r2SCAN predicts that tetragonal CoRuGa$_{2}$ in #123 has an average Bader volume of Co of 12.2 Å^3, an average Bader volume of Ru of 16.2 Å^3 and an average Bader volume of Ga of 11.2 Å^3.

r2SCAN gives collinsite (Ca$_{2}$Mg(PO$_{4}$)$_{2}$·2H$_{2}$O) an average Bader volume of Ca of 11.9 Å^3, an average Bader volume of Mg of 4.6 Å^3, an average Bader volume of H of 1.2 Å^3, an average Bader volume of P of 2.8 Å^3 and an average Bader volume of O of 14.6 Å^3.

r2SCAN gives monoclinic Rb$_{2}$S$_{2}$O$_{3}$·H$_{2}$O in #12 an average Bader volume of Rb of 25.8 Å^3, an average Bader volume of H of 2.7 Å^3, an average Bader volume of S of 18.9 Å^3 and an average Bader volume of O of 17.5 Å^3.

r2SCAN+rVV10 gives triclinic Cr(C$_{3}$H$_{6}$O)$_{2}$(SCN)$_{2}$ in #2 an average Bader volume of N of 17.6 Å^3, an average Bader volume of H of 6.3 Å^3, an average Bader volume of Cr of 10.5 Å^3, an average Bader volume of C of 9.7 Å^3, an average Bader volume of O of 16.4 Å^3 and an average Bader volume of S of 30.0 Å^3.

r2SCAN gives tetragonal La$_{2}$CoZnIn in #123 an average Bader volume of La of 24.8 Å^3, an average Bader volume of Co of 17.5 Å^3, an average Bader volume of Zn of 22.4 Å^3 and an average Bader volume of In of 38.5 Å^3.

r2SCAN+U gives monoclinic Ca$_{2}$MnHfO$_{6}$ in #14 an average Bader volume of Ca of 11.4 Å^3, an average Bader volume of Mn of 6.6 Å^3, an average Bader volume of Hf of 9.7 Å^3 and an average Bader volume of O of 12.7 Å^3.

r2SCAN+U+rVV10 gives trigonal CuMn$_{2}$O$_{6}$ in #162 an average Bader volume of Cu of 7.9 Å^3, an average Bader volume of Mn of 6.8 Å^3 and an average Bader volume of O of 11.5 Å^3.

r2SCAN+rVV10 predicts that CaB3O3(OH)5·H2O in P-1 has an average Bader volume of Ca of 11.4 Å^3, an average Bader volume of H of 1.9 Å^3, an average Bader volume of B of 1.3 Å^3 and an average Bader volume of O of 15.4 Å^3.

r2SCAN gives monoclinic ErS$_{2}$ in #14 an average Bader volume of Er of 14.2 Å^3 and an average Bader volume of S of 22.2 Å^3.

r2SCAN predicts that LaSnF5 in C2/c has an average Bader volume of La of 19.8 Å^3, an average Bader volume of Sn of 26.7 Å^3 and an average Bader volume of F of 18.4 Å^3.

r2SCAN+rVV10 predicts that rhombohedral ordered Ba$_{2}$NI$_{0.2}$Cl$_{0.8}$ in #166 has an average Bader volume of Ba of 27.5 Å^3, an average Bader volume of N of 21.6 Å^3, an average Bader volume of I of 45.0 Å^3 and an average Bader volume of Cl of 33.2 Å^3.

r2SCAN predicts that Y8SiP3Se4 in R-3m has an average Bader volume of Y of 15.6 Å^3, an average Bader volume of Si of 33.0 Å^3, an average Bader volume of P of 31.0 Å^3 and an average Bader volume of Se of 32.4 Å^3.

r2SCAN predicts that monoclinic V$_{5}$C$_{2}$ in #15 has an average Bader volume of V of 10.4 Å^3 and an average Bader volume of C of 10.9 Å^3.

r2SCAN predicts that tetragonal ordered ZrFeIrGa$_{0.5}$Al$_{0.5}$ in #115 has an average Bader volume of Zr of 12.4 Å^3, an average Bader volume of Fe of 14.0 Å^3, an average Bader volume of Ir of 24.6 Å^3, an average Bader volume of Ga of 14.1 Å^3 and an average Bader volume of Al of 7.1 Å^3.

r2SCAN+U gives SrMn(SO4)2 in R-3 an average Bader volume of Sr of 17.0 Å^3, an average Bader volume of Mn of 10.1 Å^3, an average Bader volume of S of 3.4 Å^3 and an average Bader volume of O of 14.0 Å^3.

r2SCAN+rVV10 gives monoclinic Cs$_{3}$P$_{2}$ in #15 an average Bader volume of Cs of 37.8 Å^3 and an average Bader volume of P of 36.6 Å^3.

r2SCAN predicts that monoclinic InSn$_{4}$Bi in #12 has an average Bader volume of In of 26.6 Å^3, an average Bader volume of Sn of 28.5 Å^3 and an average Bader volume of Bi of 32.2 Å^3.

r2SCAN gives monoclinic Fe$_{4}$As$_{3}$ in #12 an average Bader volume of Fe of 11.1 Å^3 and an average Bader volume of As of 19.0 Å^3.

r2SCAN predicts that rhombohedral ScNi$_{4}$Al$_{3}$ in #166 has an average Bader volume of Sc of 9.5 Å^3, an average Bader volume of Ni of 17.7 Å^3 and an average Bader volume of Al of 7.1 Å^3.

r2SCAN predicts that BaAgZnGe2 in I-4m2 has an average Bader volume of Ba of 25.6 Å^3, an average Bader volume of Ag of 21.5 Å^3, an average Bader volume of Zn of 17.3 Å^3 and an average Bader volume of Ge of 23.6 Å^3.

r2SCAN gives monoclinic NiAuSe$_{4}$ in #10 an average Bader volume of Ni of 11.2 Å^3, an average Bader volume of Au of 22.4 Å^3 and an average Bader volume of Se of 24.0 Å^3.

r2SCAN gives monoclinic Cr$_{2}$Pu$_{5}$S$_{12}$ in #12 an average Bader volume of Cr of 9.5 Å^3, an average Bader volume of Pu of 19.6 Å^3 and an average Bader volume of S of 26.1 Å^3.

r2SCAN predicts that Ti6CrBi2 in P-62m has an average Bader volume of Ti of 13.8 Å^3, an average Bader volume of Cr of 22.9 Å^3 and an average Bader volume of Bi of 31.9 Å^3.

r2SCAN predicts that tetragonal Rb$_{3}$Ag$_{2}$F$_{6}$ in #139 has an average Bader volume of Rb of 25.8 Å^3, an average Bader volume of Ag of 18.2 Å^3 and an average Bader volume of F of 15.8 Å^3.

r2SCAN gives orthorhombic Rh$_{2}$CuSn$_{2}$ in #51 an average Bader volume of Rh of 17.5 Å^3, an average Bader volume of Cu of 13.7 Å^3 and an average Bader volume of Sn of 18.6 Å^3.

r2SCAN predicts that rhombohedral Ta$_{2}$Mn$_{3}$Ni in #166 has an average Bader volume of Ta of 16.1 Å^3, an average Bader volume of Mn of 12.6 Å^3 and an average Bader volume of Ni of 13.7 Å^3.

r2SCAN+rVV10 gives tetragonal CsGdSe$_{4}$ in #125 an average Bader volume of Cs of 38.6 Å^3, an average Bader volume of Gd of 17.1 Å^3 and an average Bader volume of Se of 30.0 Å^3.

r2SCAN+U gives BaMo2O2(P2O7)2 in P21/c an average Bader volume of Ba of 25.7 Å^3, an average Bader volume of Mo of 10.0 Å^3, an average Bader volume of P of 2.8 Å^3 and an average Bader volume of O of 15.6 Å^3.

r2SCAN+rVV10 predicts that monoclinic K$_{3}$AuCl$_{6}$ in #14 has an average Bader volume of K of 21.3 Å^3, an average Bader volume of Au of 18.8 Å^3 and an average Bader volume of Cl of 32.3 Å^3.

r2SCAN gives tetragonal Zr$_{3}$Mn$_{2}$Ga in #123 an average Bader volume of Zr of 17.5 Å^3, an average Bader volume of Mn of 19.6 Å^3 and an average Bader volume of Ga of 21.3 Å^3.

r2SCAN gives trigonal ordered Ba$_{0.5}$Sr$_{0.5}$GaSi in #164 an average Bader volume of Ba of 28.6 Å^3, an average Bader volume of Sr of 20.2 Å^3, an average Bader volume of Ga of 23.7 Å^3 and an average Bader volume of Si of 27.7 Å^3.

r2SCAN+rVV10 gives orthorhombic Cs$_{3}$NpSe$_{4}$ in #65 an average Bader volume of Cs of 40.5 Å^3, an average Bader volume of Np of 20.6 Å^3 and an average Bader volume of Se of 40.4 Å^3.